[PBE] fcc nickel: magnetic moment = 0.64 μB per atom; vs measured: saturation moment per atom 0.604 μB (extrapolated to 0 K)